First-principles data

cubic Laves phase ScCo2 / DFT-r2SCAN / average Bader charge of Sc 1.47 e / average Bader charge of Co -0.73 e
ScAgGa2 (Cmcm) / DFT-r2SCAN / average Bader charge of Sc 1.53 e / average Bader charge of Ag -0.81 e / average Bader charge of Ga -0.36 e
Cu3TeS3Cl (R3m) / DFT-r2SCAN / average Bader charge of Cu 0.57 e / average Bader charge of Te 1.10 e / average Bader charge of S -0.71 e / average Bader charge of Cl -0.67 e
Hf6RhIn2 (P-62m) / DFT-r2SCAN / average Bader charge of Hf 0.92 e / average Bader charge of Rh -2.51 e / average Bader charge of In -1.51 e
Sc(NO3)2(OH)·3H2O (P-1) / r2SCAN+rVV10 / average Bader charge of Sc 2.19 e / average Bader charge of N 0.90 e / average Bader charge of H 0.65 e / average Bader charge of O -0.85 e
YPtAuZn (R3m) / DFT-r2SCAN / average Bader charge of Y 1.83 e / average Bader charge of Pt -1.28 e / average Bader charge of Au -0.96 e / average Bader charge of Zn 0.41 e
TiVInC (P-3m1) / DFT-r2SCAN / average Bader charge of Ti 1.47 e / average Bader charge of V 1.20 e / average Bader charge of In -0.67 e / average Bader charge of C -1.99 e
K4Na2AsP (P-6m2) / r2SCAN+rVV10 / average Bader charge of K 0.70 e / average Bader charge of Na 0.75 e / average Bader charge of As -2.14 e / average Bader charge of P -2.15 e
Cs5AgI4 (I4/mmm) / r2SCAN+rVV10 / average Bader charge of Cs 0.80 e / average Bader charge of Ag -0.73 e / average Bader charge of I -0.82 e
TaFeIrPt (Pmmm) / DFT-r2SCAN / average Bader charge of Ta 1.59 e / average Bader charge of Fe 0.40 e / average Bader charge of Ir -0.95 e / average Bader charge of Pt -1.04 e
CaPu2F11 (Ibam) / r2SCAN+U / average Bader charge of Ca 1.74 e / average Bader charge of Pu 2.92 e / average Bader charge of F -0.69 e
ordered Sn0.75Ge0.25Te (R3m) / r2SCAN+rVV10 / average Bader charge of Sn 0.68 e / average Bader charge of Ge 0.41 e / average Bader charge of Te -0.61 e
SrSc2S4 (Cmcm) / DFT-r2SCAN / average Bader charge of Sr 1.54 e / average Bader charge of Sc 1.89 e / average Bader charge of S -1.33 e
La8NiAg2 (C2/m) / DFT-r2SCAN / average Bader charge of La 0.66 e / average Bader charge of Ni -1.81 e / average Bader charge of Ag -1.72 e
LiBi2IrO6 (P2_1/c) / DFT-r2SCAN / average Bader charge of Li 0.91 e / average Bader charge of Bi 1.97 e / average Bader charge of Ir 1.94 e / average Bader charge of O -1.13 e
Cu8TeS5 (F-43m) / DFT-r2SCAN / average Bader charge of Cu 0.56 e / average Bader charge of Te -0.33 e / average Bader charge of S -0.82 e
Y3Mg3Ir2Pt (P-62m) / DFT-r2SCAN / average Bader charge of Y 1.64 e / average Bader charge of Mg 1.46 e / average Bader charge of Ir -2.97 e / average Bader charge of Pt -3.38 e
CsLiPuCl5 (C2/c) / r2SCAN+U / average Bader charge of Cs 0.89 e / average Bader charge of Li 0.91 e / average Bader charge of Pu 2.08 e / average Bader charge of Cl -0.78 e
VNiPd14 (P4/mmm) / DFT-r2SCAN / average Bader charge of V 1.32 e / average Bader charge of Ni 0.39 e / average Bader charge of Pd -0.12 e
D024 TiPt3 / DFT-r2SCAN / average Bader charge of Ti 1.71 e / average Bader charge of Pt -0.57 e
C9H7BrCuN3O2 (P-1) / r2SCAN+rVV10 / average Bader charge of Cu 0.57 e / average Bader charge of C 0.45 e / average Bader charge of O -1.24 e / average Bader charge of N -0.99 e / average Bader charge of H 0.20 e / average Bader charge of Br -0.59 e
YMgCu2 (Fm-3m) / DFT-r2SCAN / average Bader charge of Y 1.54 e / average Bader charge of Mg 1.49 e / average Bader charge of Cu -1.52 e
Pa (I4/mmm) / DFT-r2SCAN / average Bader charge of Pa 0.00 e
Fr3VCl6·4H2O (Immm) / r2SCAN+U / average Bader charge of Fr 0.89 e / average Bader charge of V 1.99 e / average Bader charge of O -1.26 e / average Bader charge of H 0.63 e / average Bader charge of Cl -0.78 e
Na2ScInBr6 (R3) / r2SCAN+rVV10 / average Bader charge of Na 0.88 e / average Bader charge of Sc 1.93 e / average Bader charge of In 0.75 e / average Bader charge of Br -0.74 e
C3H5N2NaO4S (P2_1/c) / r2SCAN+rVV10 / average Bader charge of Na 0.90 e / average Bader charge of C 0.26 e / average Bader charge of O -1.39 e / average Bader charge of N -0.82 e / average Bader charge of H 0.40 e / average Bader charge of S 3.46 e
Mg8Pd2Zn (C2/m) / DFT-r2SCAN / average Bader charge of Mg 1.40 e / average Bader charge of Pd -4.07 e / average Bader charge of Zn -3.08 e
HgIn2S4 (Fd-3m) / DFT-r2SCAN / average Bader charge of Hg 0.64 e / average Bader charge of In 1.46 e / average Bader charge of S -0.89 e
KBa4As3O (I4/mcm) / r2SCAN+rVV10 / average Bader charge of K 0.72 e / average Bader charge of Ba 1.31 e / average Bader charge of As -1.51 e / average Bader charge of O -1.44 e
Pu2Cl8F (P-1) / r2SCAN+rVV10 / average Bader charge of Pu 2.34 e / average Bader charge of Cl -0.49 e / average Bader charge of F -0.74 e
(O2)RuF5 (Immm) / r2SCAN+rVV10 / average Bader charge of Ru 2.48 e / average Bader charge of O 0.07 e / average Bader charge of F -0.52 e
NiPuF6 (R-3) / r2SCAN+U / average Bader charge of Ni 1.54 e / average Bader charge of Pu 2.80 e / average Bader charge of F -0.72 e